DFT results

V_O with added H near the a-SiO2/a-InGaZnO4 interface (model 2), in the amorphous SiO2, 0.5 Å away from interface 2 by HISS (remark: one site in one model; includes a wider rearrangement of the stack; not checked against measurements) => dissociation energy for release of a free H atom, EF = E_CBM of a-InGaZnO4 3.48 eV
Cu on Ga's site with added H near the interface of amorphous Al2O3 on amorphous InGaZnO4, 1.9 Å into the amorphous InGaZnO4 from interface 1 by HSE06 (remark: one site in one model; not checked against measurements) => Eb(H) at constant q = 0 (vs. free H atom, Eb > 0 means bound) 4.62 eV, binding energy with respect to atomic H (positive = exothermic binding) at EF = EV + Eg/2 of amorphous InGaZnO4 4.62 eV
H-decorated O vacancy near the interface of amorphous HfO2 on amorphous InGaZn4O7, in the amorphous InGaZn4O7, 1.8 Å away from interface 1 by HSE06 (remark: one site in one model; a lower structure may be missing; the passivant doesn't stay bonded at the defect; includes a wider rearrangement of the stack; not checked against measurements) => Eb(H) at constant q = +2 (vs. free H atom, Eb > 0 means bound) 2.33 eV
H-decorated O vacancy near the interface of amorphous Al2O3 on amorphous InGaZn4O7, in the amorphous Al2O3, 0.7 Å away from interface 1 by r2SCAN (remark: one site in one model; includes a wider rearrangement of the stack; not checked against measurements) => Eb(H) at constant q = +1 (vs. free H atom, Eb > 0 means bound) 3.66 eV
H-decorated O vacancy near the interface of amorphous HfO2 on amorphous In3GaZn2O8, in the amorphous In3GaZn2O8, 1.2 Å away from interface 1 by HSE06 (remark: one site in one model; the defect moves or rebonds away from this site; a lower structure may be missing; the passivant doesn't stay bonded at the defect; a nearby site is lower; a lower state of another sort isn't counted; includes a wider rearrangement of the stack; its depth differs with its charge; not checked against measurements) => binding energy Eb referenced to an isolated H atom, positive for a bound state, for the Fermi level at the valence band maximum of amorphous In3GaZn2O8 3.12 eV
Si dangling bond (backed by two N and one O) with added H near the interface of SiO2 on Si3N4, in the amorphous Si3N4, 0.7 Å away from interface 2 by r2SCAN (remark: one site in one model; its depth differs with its charge; a lower structure may be missing; not checked against measurements) => binding energy Eb referenced to an isolated H atom, positive for a bound state, for the Fermi level at the valence band maximum of amorphous Si3N4 2.81 eV
H-decorated O vacancy near the interface of amorphous Al2O3 on amorphous In3GaZn2O8, in the amorphous In3GaZn2O8, 0.6 Å away from interface 2 by HSE06 (remark: one site in one model; a lower structure may be missing; the passivant doesn't stay bonded at the defect; not checked against measurements) => binding energy Eb referenced to an isolated H atom, positive for a bound state, for the Fermi level at the valence band maximum of amorphous In3GaZn2O8 4.77 eV, binding energy with respect to atomic H (positive = exothermic binding) at EF = EV + Eg/2 of amorphous In3GaZn2O8 3.64 eV
a C dangling bond (backed by three Si) with added H near the interface of SiO2 on the polar faces of 4H-SiC, 0.9 Å into the 4H-SiC from interface 2, the C face, (000-1), of 4H-SiC against SiO2 by HISS (remark: one site in one model; a lower structure may be missing; the same calculation in HSE06 missed its lab check) => Eb(H) at constant q = 0 (vs. free H atom, Eb > 0 means bound) 4.48 eV, energy required to remove the bound H as a free atom when the Fermi level lies at the 4H-SiC valence band maximum (VBM) 4.48 eV, H removal energy referenced to the free atom at EF = (Ec + Ev)/2 of 4H-SiC (positive if bound) 4.48 eV, Eb vs. free H atom (EF = Ec of 4H-SiC, > 0 if bound) 3.07 eV
H-decorated O vacancy near the interface of amorphous Al2O3 on amorphous InGa3Zn2O8, in the amorphous InGa3Zn2O8, 2.6 Å away from interface 1 by HSE06 (remark: one site in one model; includes a wider rearrangement of the stack; a lower structure may be missing; the passivant doesn't stay bonded at the defect; not checked against measurements) => Eb(H) at constant q = +2 (vs. free H atom, Eb > 0 means bound) 1.71 eV, binding energy Eb referenced to an isolated H atom, positive for a bound state, for the Fermi level at the valence band maximum of amorphous InGa3Zn2O8 5.23 eV, binding energy with respect to atomic H (positive = exothermic binding) at EF = EV + Eg/2 of amorphous InGa3Zn2O8 3.79 eV
N substituting for O, with extra H, close to the interface of amorphous Al2O3 with bixbyite-type In2O3(001), in bixbyite In2O3, 2.5 Å from interface 1 by r2SCAN (remark: one site in one model; the passivant doesn't stay bonded at the defect; its depth differs with its charge; not checked against measurements) => Eb(H) at constant q = +1 (vs. free H atom, Eb > 0 means bound) 4.34 eV
N dangling bond (backed by two Al and one Ga) with added H near the interface of SiO2 on the polar faces of Al0.25Ga0.75N, 1.0 Å deep in Al0.25Ga0.75N, interface 2, N-face (000-1) Al0.25Ga0.75N/SiO2 by r2SCAN (remark: one site in one model; a lower structure may be missing; not checked against measurements) => Eb(H) at constant q = 0 (vs. free H atom, Eb > 0 means bound) 4.76 eV, E_bind(H) (relative to the isolated atom, εF at the VBM of Al0.25Ga0.75N, positive if exothermic) 4.76 eV, H binding energy relative to the gas-phase atom (positive when bound, EF midway between the VBM and CBM of Al0.25Ga0.75N) 4.59 eV, binding energy relative to an isolated H atom with the Fermi level at the conduction band minimum of Al0.25Ga0.75N (positive = bound) 3.14 eV
dangling bond on twofold Si-coordinated N with H added near the Si2N2O/Si(001) interface, in the amorphous Si2N2O, 0.4 Å away from interface 1 by HISS (remark: one site in one model; a lower structure may be missing; not checked against measurements) => Eb(H) at constant q = +1 (vs. free H atom, Eb > 0 means bound) 1.92 eV, binding energy relative to an isolated H atom with the Fermi level at the Si valence band maximum (positive = bound) 2.37 eV, H binding energy with respect to the isolated atom, Fermi energy at the centre of the Si band gap (positive if binding is favourable) 3.07 eV